Calculated properties

According to DFT-PBEsol, the band of the Si-O stretch of OH bonded to Si (mixed with the motion of the slab's own bonds; the higher in wavenumber of 2 such; 2 modes per cell) at the reacting site after the step O-H* + SiMe3(NMe2) → O-SiMe2(NMe2)* + CH4 on amorphous SiO2 with 4.1 OH per nm² (1.5 nm² cell) (remark: one small patch, and a learned potential made the glass; the product may have lower forms) has an average bond length for the stretching mode of 1.610 angstrom.
According to rev-vdW-DF2, the band of the Si-H stretch of SiH bonded to three Si (4 modes per cell) at the reacting site after the step Si-H* + MoO2Cl2 → Si-MoO2Cl* + HCl on H-passivated Si(110) surface with one H bonded to each top-layer Si (in-plane cell area of 1.3 nm²) (remark: the product may have lower forms) has an average bond length for the stretching mode of 1.503 angstrom.